Simulation summary

Q: What does r²SCAN give for Sr₈In₂Sn (C2/m, #12) (remark: metallic, and in good metals electrons carry most of the heat)?
A: The bulk over shear modulus is 1.56, the longitudinal sound speed is 3.11 km/s, the transverse sound speed is 1.83 km/s, the mean sound speed is 2.03 km/s, the Debye temperature is 175 K and the minimum lattice thermal conductivity is 0.32 W/(m K).

Task: estimate the r²SCAN result for Ba₃Cu₂Sn₄ (C2/m, #12) (remark: metallic, and in good metals electrons carry most of the heat).
Answer: bulk over shear modulus 1.71, longitudinal sound speed 3.59 km/s, transverse sound speed 2.06 km/s, mean sound speed 2.29 km/s, Debye temperature 215 K and minimum lattice thermal conductivity 0.43 W/(m K)

Task: estimate the r²SCAN result for Sc₄MgRhIr₂ (R-3m, #166) (remark: metallic, and in good metals electrons carry most of the heat).
Answer: bulk over shear modulus 2.21, longitudinal sound speed 5.07 km/s, transverse sound speed 2.69 km/s, mean sound speed 3.01 km/s, Debye temperature 346 K and minimum lattice thermal conductivity 0.86 W/(m K)

Task: estimate the r²SCAN result for Ce₆Mg₂₃P (Fm-3m, #225) (remark: metallic, and in good metals electrons carry most of the heat).
Answer: bulk over shear modulus 1.57, longitudinal sound speed 4.89 km/s, transverse sound speed 2.87 km/s, mean sound speed 3.18 km/s, Debye temperature 321 K and minimum lattice thermal conductivity 0.68 W/(m K)

Task: estimate the r2SCAN+rVV10 result for C₁₄H₂₃NOSi (P-1, #2).
Answer: bulk over shear modulus 1.96, longitudinal sound speed 3.53 km/s, transverse sound speed 1.94 km/s, mean sound speed 2.16 km/s, Debye temperature 318 K and minimum lattice thermal conductivity 1.0 W/(m K)

Task: estimate the r²SCAN result for NdNi₄Si (Cmmm, #65) (remark: metallic, and in good metals electrons carry most of the heat).
Answer: bulk over shear modulus 2.34, longitudinal sound speed 5.53 km/s, transverse sound speed 2.89 km/s, mean sound speed 3.23 km/s, Debye temperature 401 K and minimum lattice thermal conductivity 1.1 W/(m K)

Q: What does r²SCAN give for La₅Y₂In₄ (P2/m, #10) (remark: metallic, and in good metals electrons carry most of the heat)?
A: The bulk over shear modulus is 1.95, the longitudinal sound speed is 3.37 km/s, the transverse sound speed is 1.86 km/s, the mean sound speed is 2.07 km/s, the Debye temperature is 197 K and the minimum lattice thermal conductivity is 0.40 W/(m K).

Task: estimate the r²SCAN result for Sr2ZrRuO6 (Fm-3m).
Answer: bulk over shear modulus 2.08, longitudinal sound speed 7.09 km/s, transverse sound speed 3.84 km/s, mean sound speed 4.28 km/s, Debye temperature 541 K and minimum lattice thermal conductivity 1.5 W/(m K)